Compound & Symmetry & System & Method & Phonon frequency below which 50% of the heat is carried for a grain size of 100 nm [cm^-1] & Phonon frequency below which 90% of the heat is carried for a grain size of 100 nm [cm^-1] \\
\hline
ilmenite-type LiAsO$_3$ & R$\bar{3}$ & temperature: 300 K & r²SCAN & 118 & 244 \\
alpha-Ta$_3$Ge & - & temperature: 300 K & r²SCAN & 59 & 110 \\
SrMn$_2$S$_4$ & Fdd2 & temperature: 300 K & r²SCAN & 48 & 136 \\
GdTa3O9 & C2/m & at 300 K & r²SCAN & 78 & 338 \\
delta-GaSe & P63mc & at 600 K & r2SCAN+rVV10 & 63 & 107 \\
P2Te2O9 & Cc & at 600 K & r²SCAN & 48 & 241 \\
monoclinic Ho$_2$O$_3$ & - & temperature: 300 K & r²SCAN & 81 & 205 \\
Zn$_3$Al$_2$S$_6$ & R3 & temperature: 300 K & r²SCAN & 63 & 137 \\
CoSi(BO3)2 & R-3 & at 600 K & r2SCAN+U & 150 & 472 \\
MgMnTeO6 & P312 & at 300 K & r2SCAN+U & 115 & 271 \\
AgPtO2 & P2/m & at 300 K & r²SCAN & 152 & 294 \\
MnSi(BO$_3$)$_2$ & R$\bar{3}$ & temperature: 600 K & r2SCAN+U & 147 & 538 \\
BaFe$_2$Se$_3$ & Pm & temperature: 300 K & r2SCAN+rVV10 & 56 & 200 \\
TlRe$_3$Se$_4$Cl$_2$ & P$\bar{1}$ & temperature: 300 K & r2SCAN+rVV10 & 26 & 165 \\
monoclinic wolframite-type CuWO$_4$ & - & temperature: 600 K & r²SCAN & 83 & 441 \\
MnAlCr$_4$S$_8$ & F$\bar{4}$3m & temperature: 300 K & r²SCAN & 75 & 204 \\
CaHgO2 & R-3m & at 300 K & r²SCAN & 83 & 212 \\
Ba$_3$Si$_2$B$_6$O$_{16}$ & P$\bar{1}$ & temperature: 300 K & r²SCAN & 79 & 351 \\
CaCuO$_2$ & P4/mmm & temperature: 600 K & r²SCAN & 153 & 332 \\
K2Ti(IO3)6 & R-3 & at 300 K & r²SCAN & 44 & 264 \\
LaB2O4Cl & P-1 & at 600 K & r²SCAN & 447 & 969 \\
BiInGa2S6 & C2/c & at 300 K & r²SCAN & 34 & 194 \\
Pb$_2$PdBr$_6$ & P2$_1$/c & temperature: 300 K & r2SCAN+rVV10 & 20 & 65 \\
Sr2Ga2S5 & Pbca & at 600 K & r²SCAN & 35 & 88 \\